Within SOGGA, a neutral zirconium antisite on the titanium site in MgZr2Ti [#123] (36-atom cell, chemical potentials of the pure elements) (remark: doubtful: it includes the strain energy of another functional's geometry) is found to have a defect formation energy of 0.07 eV.

Within DFT-PBEsol, a neutral V-on-Cr antisite in V2CrMn [Fm-3m] (32-atom cell, from the pure elements) is found to have a defect formation energy of 0.10 eV.

Within DFT-r2SCAN, a neutral aluminum antisite on the iron site in BaFe2Al9 [#191] (24-atom cell, chemical potentials of the pure elements) (remark: doubtful: it includes the strain energy of another functional's geometry) is found to have a defect formation energy of 1.73 eV.

A neutral magnesium antisite on the palladium site (site 2 of 4) in MgZr2Pd9 [#123] (24-atom cell, chemical potentials of the pure elements) was studied in r2SCAN-L (remark: doubtful: it includes the strain energy of another functional's geometry), where its defect formation energy equals 0.49 eV.

A neutral zinc antisite on the copper site in Sr2CuZn2Sb3 [#194] (48-atom cell, chemical potentials of the pure elements) was studied in SevenNet-0 (machine-learned potential), where its defect formation energy equals -0.02 eV.

Within TM, a neutral Al vacancy (next to 10 Al and 2 Cu) in CuAl7 [P1] (32-atom cell, Al-rich) (remark: doubtful: it includes the strain energy of another functional's geometry) is found to have a defect formation energy of 1.09 eV.

Within DFT-r2SCAN, a neutral Zr vacancy (site 3 of 5) in Hf2Zr5C3N4 [Cm] (42-atom cell, from the pure elements) is found to have a defect formation energy of 3.32 eV.

A neutral vacant oxygen site in Ba2ZnO2Cl2 [#12] (28-atom cell, chemical potentials of the pure elements) was studied in MACE-MPA-0 (machine-learned potential), where its defect formation energy equals 4.42 eV.